Simulation summary

According to DFT (LDA), LaLuNi2O6 [Imm2] (spins ferromagnetic) has a DOS within ~0.2 eV of EF of 0.400 states/eV per atom and a largest on-site spin moment of 0.000 μB.
At the DFT-PBEsol level, TaGe [F-43m] shows a DOS within ~0.2 eV of EF of 0.805 states/eV per atom and an average band velocity magnitude at EF of 3.916 10⁵ m/s.
According to DFT-PBE, LaZn2 [P6/mmm] (at 2 GPa) has a DOS within ~0.2 eV of EF of 0.756 states/eV per atom and an average band velocity magnitude at EF of 4.345 10⁵ m/s.
At the DFT-PBEsol level, AuTe2I [Pmma, orthorhombic] (-3% (001) biaxial strain) (remark: doubtful) shows a DOS within ~0.2 eV of EF of 0.131 states/eV per atom.